formula & symmetry & theory & remark & result & expt. \\
\hline
trigonal GaPO$_{4}$(10-12)/trigonal GeO$_{2}$(10-11) heterojunction & - & r2SCAN+rVV10 with HSE06 band edges & - & valence-band offset (GaPO$_{4}$ minus GeO$_{2}$) 0.402 eV; conduction-band offset (GaPO$_{4}$ minus GeO$_{2}$) 1.68 eV & - \\
anti-ThCr2Si2-type Gd$_{2}$BiO$_{2}$(103)/cubic ZnS(110), coincidence cell 2 & - & r2SCAN+rVV10 with HSE06 band edges & this method failed a lab check: a barrier's change between two metals on one substrate; 4f levels left out & φ$_{Bn}$ 1.40 eV; φ$_{Bp}$ 2.00 eV & - \\
hexagonal Ti$_{5}$Si$_{3}$ & - & r2SCAN & - & ρ$_{calc}$ 4.38 g/cm³; energy relative to competing phases -37 meV/atom; cohesive energy of the solid 5.48 eV per atom; density of states at the Fermi energy 0.49 per eV per atom & density 4.32 g/cm³ (pycnometry) \\
hexagonal Co(0001) on top of zinc-blende BN(111)B & - & r2SCAN+rVV10 & - & shortest film–substrate distance 2.02 angstrom; interfacial dipole 0.628 eV & - \\
hexagonal GaS(0001) on top of TiO$_{2}$(100) (P4$_{2}$/mnm) & - & r2SCAN+rVV10 & - & ideal work of separation 0.243 J/m2; shortest film–substrate distance 3.14 angstrom; interfacial dipole -0.0527 eV & - \\
Fm-3m NaCl(100) on Fd-3m Si(100) & - & r2SCAN+rVV10 & - & ideal work of separation 0.325 J/m2; shortest film–substrate distance 2.88 angstrom; interfacial dipole -1.77 eV & - \\
NaPaN$_{2}$ & I4$_{1}$/amd & r2SCAN & - & calculated electronic band gap 2.19 eV & - \\
cubic RbI(100) on top of B1 KF(100) & - & r2SCAN+rVV10 & - & ideal work of separation 0.242 J/m2; shortest film–substrate distance 2.87 angstrom; interfacial dipole 0.441 eV & - \\
SrCu$_{2}$SiS$_{4}$ & P3$_{1}$21 & r2SCAN & - & ρ$_{calc}$ 3.87 g/cm³; energy relative to competing phases -13 meV/atom; cohesive energy of the solid 4.33 eV per atom & SrCu2SiS4 (trigonal): density 3.825 g/cm³ (from X-ray cell) \\
In0.8125Ga0.1875As0.6875P0.3125/In0.3125Al0.6875As0.8125P0.1875 on InP(001) & - & HSE06+SOC & - & conduction-band offset (In$_{0.3125}$Al$_{0.6875}$As$_{0.8125}$P$_{0.1875}$ minus In$_{0.8125}$Ga$_{0.1875}$As$_{0.6875}$P$_{0.3125}$) 0.761 eV; valence-band offset (In$_{0.8125}$Ga$_{0.1875}$As$_{0.6875}$P$_{0.3125}$ minus In$_{0.3125}$Al$_{0.6875}$As$_{0.8125}$P$_{0.1875}$) 0.248 eV; calculated bandgap of In$_{0.8125}$Ga$_{0.1875}$As$_{0.6875}$P$_{0.3125}$ 0.728 eV; calculated bandgap of In$_{0.3125}$Al$_{0.6875}$As$_{0.8125}$P$_{0.1875}$ 1.74 eV & - \\
cubic NaCl(100)/α-CaF$_{2}$(111) heterojunction & - & r2SCAN+rVV10 with HSE06 band edges & - & valence-band offset (NaCl minus CaF$_{2}$) 2.46 eV; conduction-band offset (NaCl minus CaF$_{2}$) -0.347 eV & - \\
tetragonal W$_{2}$B(001) on top of mullite-type Bi$_{2}$Al$_{4}$O$_{9}$(001) & - & r2SCAN+rVV10 & this method failed a lab check: work of separation & ideal work of separation 1.90 J/m2 & - \\
orthorhombic YGe$_{3}$(021) on top of cubic SiGe(110) & - & r2SCAN+rVV10 & - & shortest film–substrate distance 2.36 angstrom; interfacial dipole -0.0333 eV & - \\
cubic TiIr$_{3}$(111) on top of trigonal SrSb$_{2}$O$_{6}$(11-20) & - & r2SCAN+rVV10 & - & shortest film–substrate distance 1.98 angstrom; interfacial dipole 0.518 eV & - \\
hexagonal InN(10-10)/tetragonal Ba$_{2}$CaWO$_{6}$(101) heterojunction, coincidence cell 3 & - & r2SCAN+rVV10 with HSE06 band edges & - & valence-band offset (InN minus Ba$_{2}$CaWO$_{6}$) 1.10 eV; conduction-band offset (InN minus Ba$_{2}$CaWO$_{6}$) -2.46 eV & - \\
ordered Hg$_{0.875}$Cd$_{0.125}$In$_{0.125}$Ga$_{1.875}$O$_{4}$ & R3m & HSE06 & - & calculated electronic band gap 2.22 eV & - \\